Calculated properties

When a (101) surface slab of PtTe (about 14 Å thick) is calculated with r²SCAN, the electron affinity (EA) is 4.84 eV. We ran r²SCAN on the (100) surface plane of Ag2GeSSe2 (space group Cmc21) (6.1 Å film) and found that its electron affinity (EA) is 4.19 eV. When a sheet of HfP2O6F2 (space group P-3m1) (2 layers) is calculated with LDA, the electron affinity (EA) is 3.40 eV. We ran HSEsol on the (100) surface plane of Mg2AgAlSe4 (space group I-42m) (14.9 Å film) and found that its electron affinity (EA) is 4.63 eV. When the (11-20) surface plane of Cd3STe2 (space group P3m1) (4.4 Å film) is calculated with r2SCAN+D3(BJ)-ATM, the electron affinity (EA) is 3.35 eV. We ran TASK on the (110) surface of RbKNaSb (space group F-43m) (5.8 Å film) and found that its electron affinity (EA) is 0.41 eV. When a sheet of Sb2Te5 (space group C2/m) (1 layer) is calculated with r2SCAN+D3(BJ), the electron affinity (EA) is 4.14 eV. When the (110) surface plane of BaCuBi (space group I41md) (8.3 Å film) is calculated with HISS, the electron affinity (EA) is 3.00 eV. We ran HSE06 on the (110) surface plane of Al2SbBi (space group I-42d) (13.3 Å film) and found that its electron affinity (EA) is 3.88 eV. We ran sX-LDA on the (11-20) surface plane of Mg2Cd3S3Te2 (space group R3m) (4.3 Å film) and found that its electron affinity (EA) is 3.60 eV. When the (11-20) surface plane of Rb2LiRhBr6 (space group P-3m1) (14.5 Å film) is calculated with HISS, the electron affinity (EA) is 3.89 eV. We ran HISS on a two-dimensional (2D) nanosheet of Ti2Pt3S5Se5 (space group Cm) (1 layer) (remark: doubtful: this k-mesh is coarse for a metal) and found that its electron affinity (EA) is 4.94 eV. We ran HISS+SOC on the (001) surface of Sr5O4 (space group I4/m) (10.4 Å film) and found that its electron affinity (EA) is 1.59 eV. When the (100) surface of K2CdSiTe4 (space group I-42m) (4.2 Å film) is calculated with LDA, the electron affinity (EA) is 3.56 eV. We ran HSE06 on the As_{Se} defect in a sheet of Bi2S2Se (1 in 7) and found that its electron affinity (EA) is 6.31 eV. When the (11-20) surface plane of Ga2Al2NP3 (space group P3m1) (7.3 Å film) is calculated with GGA-PBEsol, the electron affinity (EA) is 3.84 eV.